Calculated properties

r2SCAN predicts that Mg6Pd5Pt (Cmmm) has a mean Bader charge on magnesium atoms of 1.59 e, a mean Bader charge on palladium atoms of -1.49 e and a mean Bader charge on platinum atoms of -2.10 e.
r2SCAN gives Ba2ZnGe3 (P63/mmc) a mean Bader charge on barium atoms of 1.24 e, a mean Bader charge on zinc atoms of -0.08 e and a mean Bader charge on germanium atoms of -0.80 e.
r2SCAN predicts that NdPdTl (P-62m) has a mean Bader charge on neodymium atoms of 1.50 e, a mean Bader charge on palladium atoms of -1.04 e and a mean Bader charge on thallium atoms of -0.47 e.
r2SCAN gives PtCu2Zn5 (I4/mmm) a mean Bader charge on platinum atoms of -1.08 e, a mean Bader charge on copper atoms of -0.17 e and a mean Bader charge on zinc atoms of 0.28 e.
r2SCAN predicts that Ca2MgNi4Sb3 (P-4m2) has a mean Bader charge on calcium atoms of 1.40 e, a mean Bader charge on magnesium atoms of 1.49 e, a mean Bader charge on nickel atoms of -0.64 e and a mean Bader charge on antimony atoms of -0.58 e.
r2SCAN+U gives FrBa2Cr2F11 (I4/mmm) a mean Bader charge on francium atoms of 0.97 e, a mean Bader charge on barium atoms of 1.75 e, a mean Bader charge on chromium atoms of 2.04 e and a mean Bader charge on fluorine atoms of -0.78 e.
r2SCAN predicts that K3GeO3(NH2) (P-1) has a mean Bader charge on potassium atoms of 0.84 e, a mean Bader charge on germanium atoms of 2.29 e, a mean Bader charge on oxygen atoms of -1.39 e, a mean Bader charge on nitrogen atoms of -1.40 e and a mean Bader charge on hydrogen atoms of 0.38 e.
r2SCAN+rVV10 predicts that La3ScSb2 (Immm) has a mean Bader charge on lanthanum atoms of 1.01 e, a mean Bader charge on scandium atoms of 0.86 e and a mean Bader charge on antimony atoms of -1.95 e.
r2SCAN predicts that Ta3BC2 (I4/mmm) has a mean Bader charge on tantalum atoms of 1.87 e, a mean Bader charge on boron atoms of -1.68 e and a mean Bader charge on carbon atoms of -1.97 e.
r2SCAN gives Zr4Ru3Pd (Pmmm) a mean Bader charge on zirconium atoms of 1.54 e, a mean Bader charge on ruthenium atoms of -1.58 e and a mean Bader charge on palladium atoms of -1.40 e.
r2SCAN predicts that Sr4MgZn (P4/mmm) has a mean Bader charge on strontium atoms of 0.93 e, a mean Bader charge on magnesium atoms of -1.82 e and a mean Bader charge on zinc atoms of -1.89 e.
r2SCAN predicts that Sc5Ir4Al (P4/mmm) has a mean Bader charge on scandium atoms of 1.59 e, a mean Bader charge on iridium atoms of -1.75 e and a mean Bader charge on aluminum atoms of -0.92 e.